1. Ga2GeSe (space group I-42d, No. 122), temperature: 300, mass of: Ga, mass: 300.0: Boltzmann equation in r2SCAN, with Ga's mass set to 300 directionally averaged κL at 300 K from the r2SCAN phonon BTE with one element's mass altered 7.49 W/mK, phonon thermal conductivity κph in the highest-κ direction at 300 K, from the Boltzmann equation with r2SCAN and a modified mass for one element 7.64 W/mK, lattice thermal conductivity along the least conductive direction at 300 K (BTE, r2SCAN, one element's atomic mass modified) 7.19 W/mK, ratio of maximum to minimum directional lattice thermal conductivity at 300 K from the Boltzmann transport equation with r2SCAN and an altered atomic mass for one element 1.06, direction-averaged κL at 300 K without isotope scattering (r2SCAN phonon BTE, modified atomic mass for one element) 7.77 W/mK, r²SCAN BTE mode-averaged phonon linewidth normalized by frequency at 300 K with mass substitution on one element 0.63 %
2. CuAu-I ordered In0.5Ga0.5As, temperature: 300, mass of: In, mass: 69.7: Boltzmann equation in r2SCAN, with In's mass set to 69.7 directionally averaged κL at 300 K from the r2SCAN phonon BTE with one element's mass altered 26.32 W/mK, phonon thermal conductivity κph in the highest-κ direction at 300 K, from the Boltzmann equation with r2SCAN and a modified mass for one element 27.21 W/mK, lattice thermal conductivity along the least conductive direction at 300 K (BTE, r2SCAN, one element's atomic mass modified) 24.54 W/mK, ratio of maximum to minimum directional lattice thermal conductivity at 300 K from the Boltzmann transport equation with r2SCAN and an altered atomic mass for one element 1.11, direction-averaged κL at 300 K without isotope scattering (r2SCAN phonon BTE, modified atomic mass for one element) 26.54 W/mK, r²SCAN BTE mode-averaged phonon linewidth normalized by frequency at 300 K with mass substitution on one element 0.66 %
3. ErBiO3 (space group Pnma, No. 62), temperature: 300, mass of: Er, mass: 88.9: Boltzmann equation in r2SCAN, with Er's mass set to 88.9 directionally averaged κL at 300 K from the r2SCAN phonon BTE with one element's mass altered 4.57 W/mK, phonon thermal conductivity κph in the highest-κ direction at 300 K, from the Boltzmann equation with r2SCAN and a modified mass for one element 4.94 W/mK, lattice thermal conductivity along the least conductive direction at 300 K (BTE, r2SCAN, one element's atomic mass modified) 4.29 W/mK, ratio of maximum to minimum directional lattice thermal conductivity at 300 K from the Boltzmann transport equation with r2SCAN and an altered atomic mass for one element 1.15, direction-averaged κL at 300 K without isotope scattering (r2SCAN phonon BTE, modified atomic mass for one element) 4.59 W/mK, r²SCAN BTE mode-averaged phonon linewidth normalized by frequency at 300 K with mass substitution on one element 2.42 %
4. BaSiTeO6 (space group P312, No. 149), temperature: 300, mass of: Ba, mass: 40.0: Boltzmann equation in r2SCAN, with Ba's mass set to 40 directionally averaged κL at 300 K from the r2SCAN phonon BTE with one element's mass altered 11.08 W/mK, phonon thermal conductivity κph in the highest-κ direction at 300 K, from the Boltzmann equation with r2SCAN and a modified mass for one element 13.94 W/mK, lattice thermal conductivity along the least conductive direction at 300 K (BTE, r2SCAN, one element's atomic mass modified) 5.37 W/mK, ratio of maximum to minimum directional lattice thermal conductivity at 300 K from the Boltzmann transport equation with r2SCAN and an altered atomic mass for one element 2.59, direction-averaged κL at 300 K without isotope scattering (r2SCAN phonon BTE, modified atomic mass for one element) 11.22 W/mK, r²SCAN BTE mode-averaged phonon linewidth normalized by frequency at 300 K with mass substitution on one element 1.10 %
5. HgGa4As4S (space group I-4, No. 82), temperature: 300, grain: 20, mass of: Hg, mass: 69.7: Boltzmann equation in r2SCAN+rVV10, with Hg's mass set to 69.7 directionally averaged κL at 300 K from the r2SCAN phonon BTE with one element's mass altered 5.81 W/mK, phonon thermal conductivity κph in the highest-κ direction at 300 K, from the Boltzmann equation with r2SCAN and a modified mass for one element 5.93 W/mK, lattice thermal conductivity along the least conductive direction at 300 K (BTE, r2SCAN, one element's atomic mass modified) 5.75 W/mK, ratio of maximum to minimum directional lattice thermal conductivity at 300 K from the Boltzmann transport equation with r2SCAN and an altered atomic mass for one element 1.03, direction-averaged κL at 300 K without isotope scattering (r2SCAN phonon BTE, modified atomic mass for one element) 5.83 W/mK, r²SCAN BTE mode-averaged phonon linewidth normalized by frequency at 300 K with mass substitution on one element 1.54 %
6. ordered Mg0.8Zn0.2Se (space group R3m, No. 160), temperature: 300, grain: 20, mass of: Se, mass: 127.6: Boltzmann equation in r2SCAN+rVV10, with Se's mass set to 127.6 directionally averaged κL at 300 K from the r2SCAN phonon BTE with one element's mass altered 13.07 W/mK, phonon thermal conductivity κph in the highest-κ direction at 300 K, from the Boltzmann equation with r2SCAN and a modified mass for one element 13.98 W/mK, lattice thermal conductivity along the least conductive direction at 300 K (BTE, r2SCAN, one element's atomic mass modified) 11.25 W/mK, ratio of maximum to minimum directional lattice thermal conductivity at 300 K from the Boltzmann transport equation with r2SCAN and an altered atomic mass for one element 1.24, direction-averaged κL at 300 K without isotope scattering (r2SCAN phonon BTE, modified atomic mass for one element) 14.05 W/mK, r²SCAN BTE mode-averaged phonon linewidth normalized by frequency at 300 K with mass substitution on one element 0.74 %
7. Rb2SiP2 (space group Ibam), temperature: 300, mass of: Rb, mass: 23.0: Boltzmann equation in r2SCAN+rVV10, with Rb's mass set to 23 directionally averaged κL at 300 K from the r2SCAN phonon BTE with one element's mass altered 3.00 W/mK, phonon thermal conductivity κph in the highest-κ direction at 300 K, from the Boltzmann equation with r2SCAN and a modified mass for one element 5.83 W/mK, lattice thermal conductivity along the least conductive direction at 300 K (BTE, r2SCAN, one element's atomic mass modified) 1.37 W/mK, ratio of maximum to minimum directional lattice thermal conductivity at 300 K from the Boltzmann transport equation with r2SCAN and an altered atomic mass for one element 4.24, direction-averaged κL at 300 K without isotope scattering (r2SCAN phonon BTE, modified atomic mass for one element) 3.02 W/mK, r²SCAN BTE mode-averaged phonon linewidth normalized by frequency at 300 K with mass substitution on one element 2.08 %
8. chalcopyrite ZnSiP2 (space group I-42d), temperature: 300, mass of: Si, mass: 65.4: Boltzmann equation in r2SCAN, with Si's mass set to 65.4 directionally averaged κL at 300 K from the r2SCAN phonon BTE with one element's mass altered 39.03 W/mK, phonon thermal conductivity κph in the highest-κ direction at 300 K, from the Boltzmann equation with r2SCAN and a modified mass for one element 39.43 W/mK, lattice thermal conductivity along the least conductive direction at 300 K (BTE, r2SCAN, one element's atomic mass modified) 38.82 W/mK, ratio of maximum to minimum directional lattice thermal conductivity at 300 K from the Boltzmann transport equation with r2SCAN and an altered atomic mass for one element 1.02, direction-averaged κL at 300 K without isotope scattering (r2SCAN phonon BTE, modified atomic mass for one element) 40.63 W/mK, r²SCAN BTE mode-averaged phonon linewidth normalized by frequency at 300 K with mass substitution on one element 0.81 %
9. ordered Mg0.5Hg0.5SiP2 (space group I-4, No. 82), temperature: 300, mass of: Hg, mass: 24.3: Boltzmann equation in r2SCAN, with Hg's mass set to 24.3 directionally averaged κL at 300 K from the r2SCAN phonon BTE with one element's mass altered 16.52 W/mK, phonon thermal conductivity κph in the highest-κ direction at 300 K, from the Boltzmann equation with r2SCAN and a modified mass for one element 17.01 W/mK, lattice thermal conductivity along the least conductive direction at 300 K (BTE, r2SCAN, one element's atomic mass modified) 16.27 W/mK, ratio of maximum to minimum directional lattice thermal conductivity at 300 K from the Boltzmann transport equation with r2SCAN and an altered atomic mass for one element 1.05, direction-averaged κL at 300 K without isotope scattering (r2SCAN phonon BTE, modified atomic mass for one element) 16.65 W/mK, r²SCAN BTE mode-averaged phonon linewidth normalized by frequency at 300 K with mass substitution on one element 0.87 %
10. Cd3MnTe4 (space group I-42m, No. 121), temperature: 300, mass of: Cd, mass: 24.3: Boltzmann equation in r2SCAN, with Cd's mass set to 24.3 (remark: without scattering by spins) directionally averaged κL at 300 K from the r2SCAN phonon BTE with one element's mass altered 8.58 W/mK, phonon thermal conductivity κph in the highest-κ direction at 300 K, from the Boltzmann equation with r2SCAN and a modified mass for one element 8.66 W/mK, lattice thermal conductivity along the least conductive direction at 300 K (BTE, r2SCAN, one element's atomic mass modified) 8.44 W/mK, ratio of maximum to minimum directional lattice thermal conductivity at 300 K from the Boltzmann transport equation with r2SCAN and an altered atomic mass for one element 1.03, direction-averaged κL at 300 K without isotope scattering (r2SCAN phonon BTE, modified atomic mass for one element) 8.75 W/mK, κL along a at 300 K (BTE, r2SCAN, one element's mass modified) 8.66 W/mK
11. chalcopyrite ZnGeP2 (space group I-42d, No. 122), temperature: 300, mass of: Ge, mass: 28.1: Boltzmann equation in r2SCAN, with Ge's mass set to 28.1 directionally averaged κL at 300 K from the r2SCAN phonon BTE with one element's mass altered 28.97 W/mK, phonon thermal conductivity κph in the highest-κ direction at 300 K, from the Boltzmann equation with r2SCAN and a modified mass for one element 29.90 W/mK, lattice thermal conductivity along the least conductive direction at 300 K (BTE, r2SCAN, one element's atomic mass modified) 28.51 W/mK, ratio of maximum to minimum directional lattice thermal conductivity at 300 K from the Boltzmann transport equation with r2SCAN and an altered atomic mass for one element 1.05, direction-averaged κL at 300 K without isotope scattering (r2SCAN phonon BTE, modified atomic mass for one element) 29.90 W/mK, r²SCAN BTE mode-averaged phonon linewidth normalized by frequency at 300 K with mass substitution on one element 0.70 %
12. YSbO4 (space group P-1, No. 2), temperature: 300, mass of: Y, mass: 209.0: Boltzmann equation in r2SCAN, with Y's mass set to 209 directionally averaged κL at 300 K from the r2SCAN phonon BTE with one element's mass altered 4.85 W/mK, phonon thermal conductivity κph in the highest-κ direction at 300 K, from the Boltzmann equation with r2SCAN and a modified mass for one element 5.54 W/mK, lattice thermal conductivity along the least conductive direction at 300 K (BTE, r2SCAN, one element's atomic mass modified) 3.68 W/mK, ratio of maximum to minimum directional lattice thermal conductivity at 300 K from the Boltzmann transport equation with r2SCAN and an altered atomic mass for one element 1.50, direction-averaged κL at 300 K without isotope scattering (r2SCAN phonon BTE, modified atomic mass for one element) 4.86 W/mK, r²SCAN BTE mode-averaged phonon linewidth normalized by frequency at 300 K with mass substitution on one element 1.47 %
13. Nd3GaTe2 (space group C2/m, No. 12), temperature: 300, mass of: Nd, mass: 45.0: Boltzmann equation in r2SCAN, with Nd's mass set to 45 (remark: without scattering by electrons; metallic, and in good metals electrons carry most of the heat; the lattice part leaves out scattering by electrons, so may be too high) directionally averaged κL at 300 K from the r2SCAN phonon BTE with one element's mass altered 9.86 W/mK, phonon thermal conductivity κph in the highest-κ direction at 300 K, from the Boltzmann equation with r2SCAN and a modified mass for one element 10.61 W/mK, lattice thermal conductivity along the least conductive direction at 300 K (BTE, r2SCAN, one element's atomic mass modified) 9.24 W/mK, ratio of maximum to minimum directional lattice thermal conductivity at 300 K from the Boltzmann transport equation with r2SCAN and an altered atomic mass for one element 1.15, direction-averaged κL at 300 K without isotope scattering (r2SCAN phonon BTE, modified atomic mass for one element) 10.23 W/mK, κL along a at 300 K (BTE, r2SCAN, one element's mass modified) 10.45 W/mK
14. Y2SiTe (space group R-3m, No. 166), temperature: 300, mass of: Te, mass: 32.0: Boltzmann equation in r2SCAN, with Te's mass set to 32 (remark: without scattering by electrons; metallic, and in good metals electrons carry most of the heat; the lattice part leaves out scattering by electrons, so may be too high) directionally averaged κL at 300 K from the r2SCAN phonon BTE with one element's mass altered 13.83 W/mK, phonon thermal conductivity κph in the highest-κ direction at 300 K, from the Boltzmann equation with r2SCAN and a modified mass for one element 15.12 W/mK, lattice thermal conductivity along the least conductive direction at 300 K (BTE, r2SCAN, one element's atomic mass modified) 11.26 W/mK, ratio of maximum to minimum directional lattice thermal conductivity at 300 K from the Boltzmann transport equation with r2SCAN and an altered atomic mass for one element 1.34, direction-averaged κL at 300 K without isotope scattering (r2SCAN phonon BTE, modified atomic mass for one element) 13.95 W/mK, κL along a at 300 K (BTE, r2SCAN, one element's mass modified) 15.12 W/mK
15. CoGa2S4 (space group I-4), temperature: 300, mass of: Co, mass: 112.4: Boltzmann equation in r2SCAN+rVV10, with Co's mass set to 112.4 (remark: without scattering by spins) directionally averaged κL at 300 K from the r2SCAN phonon BTE with one element's mass altered 16.26 W/mK, phonon thermal conductivity κph in the highest-κ direction at 300 K, from the Boltzmann equation with r2SCAN and a modified mass for one element 18.22 W/mK, lattice thermal conductivity along the least conductive direction at 300 K (BTE, r2SCAN, one element's atomic mass modified) 15.28 W/mK, ratio of maximum to minimum directional lattice thermal conductivity at 300 K from the Boltzmann transport equation with r2SCAN and an altered atomic mass for one element 1.19, direction-averaged κL at 300 K without isotope scattering (r2SCAN phonon BTE, modified atomic mass for one element) 16.46 W/mK, κL along a at 300 K (BTE, r2SCAN, one element's mass modified) 15.28 W/mK
16. Mg6Se5S (space group C2/m), temperature: 300, mass of: S, mass: 79.0: Boltzmann equation in r2SCAN+rVV10, with S's mass set to 79 directionally averaged κL at 300 K from the r2SCAN phonon BTE with one element's mass altered 6.69 W/mK, phonon thermal conductivity κph in the highest-κ direction at 300 K, from the Boltzmann equation with r2SCAN and a modified mass for one element 7.80 W/mK, lattice thermal conductivity along the least conductive direction at 300 K (BTE, r2SCAN, one element's atomic mass modified) 5.55 W/mK, ratio of maximum to minimum directional lattice thermal conductivity at 300 K from the Boltzmann transport equation with r2SCAN and an altered atomic mass for one element 1.40, direction-averaged κL at 300 K without isotope scattering (r2SCAN phonon BTE, modified atomic mass for one element) 6.85 W/mK, r²SCAN BTE mode-averaged phonon linewidth normalized by frequency at 300 K with mass substitution on one element 3.07 %